DFT results

Task: estimate the DFT (PBEsol) result for F dopant at the fcc-Cu Σ17[001](410) STGB (0.79 nm² per solute atom) (remark: only its sign in r2SCAN was checked against measurements).
Answer: solute-induced change in the work of separation per solute atom in the Rice-Wang model, solute staying where cleavage leaves it (negative = embrittling) -1.42 eV

Task: estimate the r2SCAN meta-GGA result for the hcp Ru Σ13 (31-40)[0001] symmetric tilt grain boundary containing Cl (0.83 nm² per solute atom) (remark: only its sign was checked against measurements; the host has moments that may be an artifact).
Answer: solute-induced change in the work of separation per solute atom in the Rice-Wang model, solute staying where cleavage leaves it (negative = embrittling) -3.45 eV and change in work of separation per area, solute retained at the site exposed by cleavage -0.67 J/m2

Q: What does DFT (PBEsol) give for C_N at the Σ5 (210)[001] symmetrical tilt grain boundary in B1 TiN (0.80 nm² per solute atom) (remark: not checked against measurements)?
A: The effect of solute on work of separation, per solute atom, Rice-Wang (positive = cohesion-enhancing, negative = embrittling), ground-state solute site on either fracture surface is -0.08 eV.

Q: What does RPBE give for arsenic at the Σ3 (110) twist boundary in body-centered cubic molybdenum (0.84 nm² per solute atom) (remark: only its sign in r2SCAN was checked against measurements)?
A: The solute-induced change in the work of separation per solute atom in the Rice-Wang model, solute staying where cleavage leaves it (negative = embrittling) is -1.83 eV.